Calculated properties

| crystal | space group | case | functional | remark | result |
|---|---|---|---|---|---|
| Fe3Co2Ni5 | P3m1, #156 | - | EAM (force field) | without LO-TO splitting | maximum zone-center phonon frequency (no LO-TO splitting) 303 cm-1 |
| NiPd3InBi | P3m1, #156 | on the lattice of NiCu3InBi | vdW-DF2 | - | mean density of states in a window of roughly ±0.2 eV centred on EF 0.404 states/eV per atom |
| Si3N | Cmmm, #65 | - | r2SCAN+rVV10 | - | longest N bond length in the first coordination shell 1.109 Å |
| Ta3VCo2 | Fmm2 | +1.5% uniaxial strain along [001], other dimensions held | LDA | - | mean density of states in a window of roughly ±0.2 eV centred on EF 0.956 states/eV per atom |
| Mg4La4CdHg3In4 | P-43m, #215 | on the lattice of Mg4La4Zn3CdIn4 | PET-OMat-S (machine-learned potential) | - | longitudinal wave speed cL in a polycrystal 3.451 km s⁻¹; polycrystalline transverse sound velocity 1.666 km s⁻¹; elastic-constant Debye temperature TD 189.8 K |
| In3Ga5Sb5As3 | Pmm2, #25 | - | LDA | - | theoretical band-gap energy 0.00 eV |
| Al8Sb7As | Fmm2 | - | HSE06 | doubtful: it includes the strain energy of another functional's geometry | heat of formation -0.32 eV/atom |
| PbCd4Se5 | I-4 | - | PET-OMAD-S (machine-learned potential) | - | stiffness matrix element C44 1.72 GPa; Poisson's ratio νH in the Hill approximation 0.462; longitudinal wave speed cL in a polycrystal 2.998 km s⁻¹; polycrystalline transverse sound velocity 0.800 km s⁻¹; elastic-constant Debye temperature TD 87.52 K |
| Zr3Co2Cu3 | P-62m | -1.5% uniaxial strain along [0001] | r²SCAN | - | cell volume per atom 15.6 A^3/atom |
| Zn2Si2PSb2As | C2, #5 | +3% biaxial strain in the (001) plane | HSE06 | - | theoretical minimum direct energy gap 0.852 eV; strain energy per atom 16.25 meV/atom; mean in-plane normal stress in the tension-positive convention 3.623 GPa |
| TaPd3Rh5 | Imm2 | - | GGA-PBEsol | - | heat of formation -0.23 eV/atom |
| ErTi3N4 | P63/mmc, #194 | - | MACE-MPA-0 (machine-learned potential) | - | stiffness matrix element C44 162.7 GPa; Poisson's ratio νH in the Hill approximation 0.228; longitudinal wave speed cL in a polycrystal 7.810 km s⁻¹; polycrystalline transverse sound velocity 4.636 km s⁻¹; elastic-constant Debye temperature TD 699.0 K |
| In2Se | C2/m, #12 | - | GGA-PBEsol | - | mean density of states in a window of roughly ±0.2 eV centred on EF 0.179 states/eV per atom; relative total energy (Pnnm phase taken as zero) -47.09 meV/atom |
| WTa2S4Se2 | P-6m2, #187 | - | r2SCAN+D3(BJ) | - | calculated density 7.560 g/cc; mean distance to the closest neighbouring atom 2.487 Å; lattice parameter a 3.314 Å; unit cell dimension c 19.21 Å; Ta-site bond length averaged over the 6 nearest neighbours 2.465 Å |
| O | Cmcm | - | r2SCAN+D3(BJ) | - | cell volume per atom 12.0 A^3/atom |
| pyrochlore Bi2Ir2O7 | - | -1.5% biaxial strain in the (111) plane | r²SCAN | - | mean density of states in a window of roughly ±0.4 eV centred on EF 0.326 states/eV per atom; strain energy per atom 6.373 meV/atom; mean in-plane normal stress in the tension-positive convention -5.324 GPa |